Calculated properties

## O₆Si₂Ti [C222, No. 21], ordered, space group P2, 33% unlike pairs
PBE results
configurational energy relative to the ordered C222 structure containing 67% unlike pairs: 14.19 meV atom⁻¹